First-principles data

With r²SCAN, we obtain for boron on the silicon site next to a silicon-site vacancy (B_Si–V_Si) in zinc-blende SiGe (F-43m) (ordered phase of the alloy, net charge 0, Cs point symmetry) (remark: the cell may be too small; may depend on the cell's size and k-points) an average B–Ge bond length over 4 bonds to the defect B of 2.142 angstrom and a net integrated spin magnetization of 1 μB.